DFT results

* In2O3 in the Ia-3 structure with 3.12% substitution of In by Mo (9.5×10²⁰ cm⁻³), periodic neutral impurity centers of point group -3, first coordination shell of 6 O, pristine r2SCAN lattice vectors, non-SOC calculation: LAK on r2SCAN geometries (remark: not checked against measurements; another form is close in energy, and other methods may prefer it; dopant states pin the Fermi level, so the carrier count is an estimate) EF − EC (rigid-band approximation, undoped host at the same electron concentration) 0.359 eV, D(EF) for rigid bands of the pure host at matched electron density 5.3e+20 per eV per cm³